A Si atom (in Cl2HSi; bonded to H and 2 Cl, and to O of the surface) of the adsorbed product of the step O-H* + SiHCl3 → O-SiHCl2* + HCl on a-SiO2 (4.1 OH/nm²) (coverage 0.69 × 10¹⁴ cm⁻²) was studied in PBEsol ΔSCF on r2SCAN+rVV10 geometries (remark: not checked against measurements; one small patch, and a learned potential made the glass; the surface is metastable, as it has a lower form; the product may have lower forms), where its Si 2p3/2 core-level binding energy shift ΔE_B referenced to Si coordinated by H and 3 Cl in the free SiHCl3 molecule equals -0.53 eV. A Si atom (in F3Si; bonded to 3 F, and to O and F of the surface) of reacted SiF4 (split into F3Si (on Al, F and O) and F (on Al)) on non-crystalline Al2O3 carrying 7.2 fluorine atoms per nm² of surface (coverage 0.90 × 10¹⁴ cm⁻²) was studied in r2SCAN ΔSCF on r2SCAN+rVV10 geometries (remark: not checked against measurements; one small patch, and a learned potential made the glass; the surface is metastable, as it has a lower form; other products may be lower), where its Si 2p3/2 CLS relative to Si coordinated to 4 F in an isolated SiF4 molecule equals -0.89 eV, its Si 2p3/2 CLS in the initial-state approximation, relative to Si bonded to 4 F in an isolated SiF4 molecule equals 0.70 eV and its screening contribution to the Si 2p3/2 binding energy shift with respect to Si bound to 4 F atoms in gaseous SiF4 equals -1.59 eV. A Si atom (bonded to 4 Cl) of intact adsorbed SiCl4 on Ru(0001) with a quarter monolayer of atomic oxygen adsorbed at hcp hollows in a (2×2) arrangement (coverage 0.99 × 10¹⁴ cm⁻²) was studied in r2SCAN ΔSCF on r2SCAN+rVV10 geometries (remark: not checked against measurements; at best metastable, as a reacted form is lower), where its ΔBE(Si 2p3/2) vs. Si bonded to 4 Cl in gas-phase SiCl4, after adding the work function Φ of the adsorbate-free surface equals -1.56 eV, its initial-state Si 2p3/2 binding energy shift (vs. Si bound to 4 Cl in gaseous SiCl4, work function of the adsorbate-free surface added) equals 0.74 eV and its screening contribution ΔE_scr to the Si 2p3/2 XPS shift from Si with 4 Cl nearest neighbours in SiCl4 vapour, after adding the surface's pre-adsorption work function equals -2.30 eV. A Si atom (in C3H9Si; bonded to 3 C, and to O of the surface) of reacted SiMe3Cl (split into C3H9Si (on O) and Cl (on Ir)) on Ir(111), with a quarter layer of O in fcc hollows (2×2) (coverage 0.98 per nm²) was studied in r2SCAN ΔSCF on r2SCAN+rVV10 geometries (remark: not checked against measurements; other products may be lower), where its vacuum-referenced Si 2p3/2 binding-energy shift (work function of the adsorbate-free surface added) vs. Si bonded to 3 C and Cl in gas-phase trimethylsilyl chloride equals -1.07 eV, its initial-state part of the Si 2p3/2 shift (relative to Si bonded to 3 C and Cl in gaseous SiMe3Cl, after adding the adsorbate-free surface's work function) equals 0.65 eV and its final-state (screening) part of the Si 2p3/2 shift (relative to Si bonded to 3 C and Cl in gaseous SiMe3Cl, after adding the adsorbate-free surface's work function) equals -1.72 eV.